Simulation summary

crystal  symmetry  method  result
URb3Cl7  Cm, no. 8  r²SCAN+U  Js 0.061 T
AmWO4  C2/c  r²SCAN+U  Js 1.04 T; DOS spin polarization at EF 100 %
Mn3FeB4  Pm  DFT (r2SCAN)  Js 1.45 T; DOS spin polarization at EF 7 %
VBaSe3  P2_1/m, no. 11  r²SCAN+rVV10  Js 0.085 T
HfZrFeIr  F-43m  DFT (r2SCAN)  Js 0.18 T; DOS spin polarization at EF 75 %
YAm6O12  R-3  DFT (r2SCAN)  Js 1.37 T; DOS spin polarization at EF 100 %
Ga2Zr2Hf  P4/mbm, no. 127  DFT (r2SCAN)  Js 0.12 T; DOS spin polarization at EF -19 %
CrBO3  R-3c, no. 167  r²SCAN+U  Js 0.81 T